rutile tungsten(IV) oxide (P42/mnm); r²SCAN; bulk modulus 317 GPa
V3Mo3RhGa (R-3), 2 + 2 superlattice; r²SCAN; DOS within ~0.4 eV of E_F 1.021 states/eV per atom
TaTi (P-6m2), 3 + 3 superlattice; r²SCAN; average volume per atom 17.9 Å^3/atom
Ta4FeCo (I422); MS0; calculated band gap 0.00 eV
Sc3Cu2 (P-3m1); PBEsol; average volume per atom 19.0 Å^3/atom
Cd4CoCu3 (P4/mmm); PBEsol; highest Gamma-point phonon wavenumber of the calculated cell 200.4 cm⁻¹
CrAu5 (Cmmm); MS0 (remark: doubtful: it includes the strain energy of another functional's geometry); enthalpy of formation -0.04 eV atom⁻¹
Pb3SnTe4 (C2/m); r²SCAN; average volume per atom 34.3 Å^3/atom